Calculated properties

DFT (PBEsol) gives Pd8Al2Sb (C2/m) a softest optical mode frequency at q = 0 (negative if unstable) of 59.65 1/cm.
PET-OMat-S (machine-learned potential) predicts that CuPt2Co (P4/mmm) has a softest optical mode frequency at q = 0 (negative if unstable) of 78.76 1/cm.
DFT (PBEsol) gives AlIrMn2 (F-43m) (remark: doubtful) a softest optical mode frequency at q = 0 (negative if unstable) of 224.7 1/cm.
rVV10 predicts that InRhF6 (C2/m) has a softest optical mode frequency at q = 0 (negative if unstable) of 91.07 1/cm.
PET-OMAD-S (machine-learned potential) predicts that AlInPSb (P3m1) has a softest optical mode frequency at q = 0 (negative if unstable) of 32.07 1/cm.
r2SCAN meta-GGA gives AgNaF2 (R-3m) a softest optical mode frequency at q = 0 (negative if unstable) of 83.40 1/cm.
PET-OMat-S (machine-learned potential) gives Ga3In2As3Sb2 (Cm) a softest optical mode frequency at q = 0 (negative if unstable) of 40.80 1/cm.
DFT (PBEsol) gives TiNb3C2As2 (P3m1) a softest optical mode frequency at q = 0 (negative if unstable) of 121.1 1/cm.
MACE-MPA-0 (machine-learned potential) gives Sc2S2Te (Immm) a softest optical mode frequency at q = 0 (negative if unstable) of 48.33 1/cm.
DFT (PBEsol) gives InGaS2 (P21/m) a softest optical mode frequency at q = 0 (negative if unstable) of 36.20 1/cm.
PET-MAD-S 1.6 (machine-learned potential) predicts that BaMgAg2In (I-4m2) has a softest optical mode frequency at q = 0 (negative if unstable) of 71.89 1/cm.
MACE-MPA-0 (machine-learned potential) predicts that CoIr2Ru (I4/mmm) has a softest optical mode frequency at q = 0 (negative if unstable) of 114.6 1/cm.
PET-OMat-S (machine-learned potential) gives AlNi5Pt6 (C2/m) a softest optical mode frequency at q = 0 (negative if unstable) of 61.01 1/cm.
DFT (PBEsol) gives Co5NbSc4 (P4/mmm) a softest optical mode frequency at q = 0 (negative if unstable) of 59.89 1/cm.
DFT (PBEsol) predicts that CdMg2Se2Te (Cmc2_1) has a softest optical mode frequency at q = 0 (negative if unstable) of 37.47 1/cm.
DFT (PBEsol) predicts that AgCs5Br4 (I4/mmm) has a softest optical mode frequency at q = 0 (negative if unstable) of 13.81 1/cm, an average ε∞ of 3.192 and an orientationally averaged refractive index in the long-wavelength limit of 1.787.